Formula	Space group	Method	Remark	Result
VMoSi2	Pmm2	PBEsol	-	formation energy from the elements -0.35 eV atom⁻¹
ZrHf2S2Se4	C2/m	rVV10	doubtful	effective mass of electrons 0.51 m₀
RhPt2Al2	C2/m	AM05	-	N(E) within ~0.4 eV of E_F 0.230 states/eV per atom
gold(I) iodide (AuI)	C2/m	LDA	without LO-TO splitting	highest-frequency Γ mode without LO–TO splitting 181 cm-1